r2SCAN gives ScTi3TaC5 (R3m) a V/N of 10.8 Å^3/atom.

r²SCAN+U gives monoclinic Y2CuCoO6 (P2_1/m) a V/N of 10.6 Å^3/atom.

r2SCAN gives hexagonal LiCaSb (P-62m) a V/N of 25.1 Å^3/atom.

r2SCAN gives rhombohedral Li5Pt2H12 (R-3m) a V/N of 8.7 Å^3/atom.